First-principles data

- V-W-Rh compound VWRh₆ [#123]: r²SCAN+SOC average volume per atom 14 Å³/atom
- zirconium titanium niobium nitride (Zr₂TiNbN₄) [#139]: r2SCAN meta-GGA near-Fermi-level density of states (DOS, window half-width ≈ 0.2 eV) 0.438 states/eV per atom
- B₃NP₂ [#44], under uniaxial strain of +2.4% in the [001] direction: r2SCAN meta-GGA lowest optical phonon frequency at Γ (imaginary shown as negative) 308.9 cm-1, directionally averaged lattice thermal conductivity κ_L at 300 K 85.33 W/m·K, lattice thermal conductivity (κ_xx + κ_yy + κ_zz)/3 at 300 K with one isotope per element 89.60 W/m·K
- sodium lead mercury chloride (Na₂PbHgCl₆) [#146], under uniaxial strain of +0.75% in the [1-100] direction: HSEsol+SOC calculated min. direct gap 3.540 eV
- PbZn4Te5 [Imm2], on the lattice of HgZn4Te5: HISS calculated VBM–CBM gap 1.6 eV
- A15 triniobium germanide, under uniaxial strain of +0.75% in the [110] direction: DFT (PBEsol) (remark: doubtful) ΔE vs. the undeformed cell -0.333 meV/atom
- scandium molybdenum boride (Sc₂MoB₆) [#191]: HSE06 hybrid DFT (remark: doubtful: it includes the strain energy of another functional's geometry) ΔH_f -0.9 eV atom⁻¹
- Sc2InGaN4 [P3m1], +0.8% uniaxial strain along [0001]: DD-r²SCANH calculated min. direct gap 2.632 eV
- chalcopyrite cadmium silicon diphosphide: r2SCAN meta-GGA ΔH_f -0.3 eV atom⁻¹ [experimental value: formation enthalpy -108.8 kJ/mol]
- magnesium copper hafnium telluride (MgCu₂HfTe₄) [#121]: HSE06 hybrid DFT calculated min. direct gap 1.903 eV
- Pb₄SnSTe₄ [#166], (10-10) biaxial strain, ε = +1%: r2SCAN meta-GGA lowest optical phonon frequency at Γ (imaginary shown as negative) -35.95 cm-1
- Ta₂Nb₃CN₄ [#156]: r2SCAN meta-GGA ΔH_f -1.1 eV atom⁻¹
- Zr-Pt-Sn compound ZrPtSn [#216], under uniaxial strain of -3% in the [001] direction: r2SCAN meta-GGA ΔE vs. the undeformed cell 10.43 meV/atom, uniaxial stress (tension positive) -5.221 GPa
- NaBeP [P4/nmm]: AFQMC atomisation energy per atom 3.268 eV atom⁻¹
- CsKFeGeTe₄ [#23]: DFT-LDA calculated VBM–CBM gap 0.0 eV
- Hg₄ZnSeTe₄ [#160]: PET-OMAD-S (machine-learned potential) lowest optical phonon frequency at Γ (imaginary shown as negative) 13.67 cm-1